First-principles data

When HfTi4Ru in C2/m, monoclinic is calculated with r2SCAN, the minimum Ti–Ru interatomic distance is 2.51 Å and the minimum Hf–Ru interatomic distance is 2.77 Å.
When BaCa2Ga2Al2 in R-3m, rhombohedral is calculated with r2SCAN, the minimum Ga–Al interatomic distance is 2.64 Å, the minimum Ca–Ga interatomic distance is 3.03 Å and the minimum Ba–Al interatomic distance is 3.63 Å.
We ran r2SCAN on Zr4AgIn5 in P4/mmm, tetragonal and found that its minimum Ag–In interatomic distance is 2.98 Å and its minimum Zr–In interatomic distance is 3.11 Å.
We ran r²SCAN+rVV10 on C14H4N2O8Zn2 in P42/mnm, tetragonal and found that its minimum C–H interatomic distance is 1.08 Å, its minimum C–O interatomic distance is 1.25 Å, its minimum C–N interatomic distance is 1.32 Å, its smallest carbon–carbon separation d_min is 1.38 Å and its minimum Zn–O interatomic distance is 1.95 Å.